Calculated properties

Within r2SCAN+U, VSi₂O₆ (C2/c, #15) is found to have a calculated band gap Eg of 1.03 eV.

Within r2SCAN, NaTl₂ (I4/mmm, #139) is found to have a spectral width of the hyperbolic regime of 0.00 eV and a mean imaginary part of the interband dielectric function from 800 to 2500 nm of 27.

RbCaErBr6 (P-31c) was studied in r2SCAN+rVV10, where its minimum erbium–bromine bond distance d_min equals 2.77 Å, its minimum calcium–bromine bond distance d_min equals 2.88 Å and its minimum rubidium–bromine bond distance d_min equals 3.37 Å.

Within r2SCAN shifted to the HSE06 gap, K₂PuNb₃O₁₂ (R3̄m, #166) is found to have a long-wavelength refractive index of 2.19, an electronic part of the relative permittivity (εel) of 4.81, a refractive index n (λ = 589 nm) of 2.35, a long-wavelength refractive-index anisotropy of 0.030, an optical anisotropy Δn (589 nm) of 0.014 and a direct-transition absorption onset at α = 1 × 10⁴ cm⁻¹ of 2.84 eV.

Sc₂S₂IBr (Pmm2, #25) was studied in r2SCAN+rVV10 shifted to the HSE06 gap, where its a-axis refractive index at 589 nm equals 2.60, its nb(589 nm) equals 2.54 and its index of refraction along c at a wavelength of 589 nm equals 2.40.

Within r2SCAN shifted to the HSE06 gap, Na₄Y₃BiS₈ (R3̄m, #166) is found to have an ordinary-ray index of refraction at a wavelength of 589 nm of 2.54 and an index of refraction along c at a wavelength of 589 nm of 2.36.

Sr₄GeN₄ (P2₁/c, #14) was studied in r2SCAN, where its minimum germanium–nitrogen bond distance d_min equals 1.90 Å and its minimum strontium–nitrogen bond distance d_min equals 2.52 Å.

Within HSE06, Hf₃VS₈ (C2/m, #12) is found to have a calculated direct gap Eg^dir of 0.70 eV.